Simulation summary

Crystal; Space group; System; Method; Result
monoclinic C13Sc3V15; P2/m, monoclinic; -; r2SCAN; "mass density 5.29 g/cc; decomposition energy (negative if stable) 87 meV/atom; crystal binding energy relative to isolated atoms 6.40 eV/atom; D(EF) 0.52 per eV per atom"
tetragonal B2GaMn5; I4/mcm, tetragonal; -; r2SCAN; total magnetic moment per atom 1.29 μB per atom
trigonal BiI2LiSe; P3c1, trigonal; -; r²SCAN+rVV10; total magnetic moment per atom 0.00 μB per atom
monoclinic Ga16La8O35Se; C2/m, monoclinic; -; r²SCANh; calculated energy gap 3.64 eV
cubic B6Ni20Zn3; Fm-3m, cubic; (110) facet, non-spin-polarized; r2SCAN; γ_surf 2.44 J/m^2
scheelite-type F4SrZn; -; -; r2SCAN; enthalpy of formation -3.40 eV/atom
Na3Al2H9; P63/m; -; r²SCAN+rVV10; "mass density 1.06 g/cc; crystal binding energy relative to isolated atoms 2.47 eV/atom"
Hf7SnV8W4O48; P1; -; HSE06; calculated direct band gap 4.74 eV
rhombohedral Co2Ga3Ni2; R3, rhombohedral; -; r2SCAN; enthalpy of formation -0.26 eV/atom
orthorhombic Bi2MgO6; Pbcn, orthorhombic; -; r2SCAN; B0 137 GPa
tetragonal Cu17GaP9; I-4m2, tetragonal; (211) facet; r2SCAN; γ_surf 0.89 J/m^2
orthorhombic AlGa2Mn3; Cmmm, orthorhombic; (131) facet; r2SCAN; γ_surf 1.30 J/m^2
hexagonal Ni2P; -; (11-21) facet, slab: large; r2SCAN; "r²SCAN adsorption energy of H2O -0.36 eV; r²SCAN adsorption energy of NH3 -0.81 eV; E_ads(H2O) − E_ads(NH3) (r2SCAN) 0.44 eV"
rhombohedral Sn2Te3; R-3m, rhombohedral; -; PBEsol; mean atomic volume 30.4 A^3/atom
monoclinic Ir13O28; P2/m, monoclinic; -; r2SCAN; enthalpy of formation -0.87 eV/atom
orthorhombic Al8Sr3Th; Pmma, orthorhombic; -; r2SCAN; mean atomic volume 24.5 A^3/atom
Cs4Na3CaSbTe3; P21/m; (20-1) surface; band alignment in G0W0 (on r²SCAN's bands); "G₀W₀ ionisation potential (IP) 3.78 eV; one-shot GW electron affinity at the most stable facet 0.78 eV"
monoclinic O2Ti5; C2/c, monoclinic; -; r2SCAN; "mass density 4.98 g/cc; decomposition energy (negative if stable) 15 meV/atom; crystal binding energy relative to isolated atoms 5.87 eV/atom; D(EF) 0.39 per eV per atom"
orthorhombic BGaW; Cmcm, orthorhombic; -; r2SCAN; mean atomic volume 11.6 A^3/atom
Sc2HfSe5; C2/m; -; r²SCAN+rVV10; total magnetic moment per atom 0.00 μB per atom
rhombohedral InO6RuSr2; R-3, rhombohedral; -; r2SCAN; "OH adsorption free energy 0.50 eV; oxygen evolution overpotential η 0.63 V; free energy change from *OH to *O 1.47 eV; absolute deviation of the OH* → O* reaction free energy from 1.6 eV 0.13 eV"
orthorhombic In2LuNi; Cmcm, orthorhombic; (170) facet, non-spin-polarized; r2SCAN; γ_surf 1.17 J/m^2
tetragonal H3K2NaS2Si; I4cm, tetragonal; -; HSEsol; enthalpy of formation -0.68 eV/atom
tetragonal In2Ru3Sb5; I4/mmm, tetragonal; -; r²SCAN+rVV10; total magnetic moment per atom 0.00 μB per atom